crystal, space group, case, theory, net spin moment [Bohr magnetons per atom]
NpSn3, "Pm-3m, #221", +4.5% biaxial strain in the (001) plane, HSE06, 0.0